DFT results

Compound, Case, Functional, Ge-Br separation at the saddle point (bond formed in the reaction) [Å], Ge-H separation at the saddle point (bond formed in the reaction) [Å], "r(Br-H) at the TS, bond broken [Å]", "Ge-Ge interatomic distance at the saddle point, a bond the reaction breaks [Å]", Lower bound on the magnitude of the transition-state imaginary frequency [cm⁻¹]
"Ge(100)-(2×1):H,SH in which every dimer carries one SH and one H and every SH sits on the same side of the row", "etch step (*Ge)2(*GeH)Ge(SH) + HBr(g) → (*Ge)(*GeH)GeBr(SH) + *GeH (HBr breaking the Ge-Ge back bond), site Ge with starting Ge–S and Ge–Ge distances of 2.26 and 2.45, 2.46, 2.50 Å, cell 1.28 nm²", r²SCAN+rVV10, 2.87, 2.05, 2.83, 2.77, 869